Computed values

HSE06 on r2SCAN+rVV10 geometries run on Cd-doped polar orthorhombic HfO2 (Pca2₁) with Cd on 3.12% of cation sites and charge-compensating vacancies on 1.56% of O sites, unstressed, one Hf31CdO63 SQS, uniform polarization inversion, SA-type oxygen displacement across the cation planes, Pbcm structure on the path (remark: not checked against measurements) finished: ΔEsw (switching barrier) = 193.7 meV per formula unit
r2SCAN+rVV10 run on wurtzite Ga0.75Sc0.25N alloyed with Al at 50% of the cation sites, zero external stress, single Al24Sc12Ga12N48 SQS cell, lowest-lying free (unconstrained) switching path found, 48-f.u. cell (remark: not checked against measurements) finished: ΔEsw (switching barrier) = 80.6 meV per formula unit